With mBJ, we obtain for S₄Se₄SiSn₃ [P2/m] (+0.75% biaxial strain in the (100) plane) a computed minimum direct band gap of 1.651 eV.

With r2SCAN, we obtain for Ba₃Ge₂O₆Sr [P-3m1] a computed minimum direct band gap of 2.713 eV.

Calculations on NbS₄Y [I4₁/a] with evGW0@r2SCAN yield a computed minimum direct band gap of 2.059 eV.

Calculations on C₂Si₇Sn [Cm] with HSE06 (remark: doubtful) yield a computed minimum direct band gap of 0.798 eV.